At the HSE06 level, AgTaO3 in R-3c shows a computed band gap of 3.45 eV. According to HSE06, B1 Mg2 O6 Ta1 in Pnma has a computed band gap of 5.92 eV. According to r2SCAN, TiGeSe in P4/nmm has a computed band gap of 0.00 eV. According to HSE06, SrB5C2N2H3 in Cm has a computed band gap of 3.06 eV.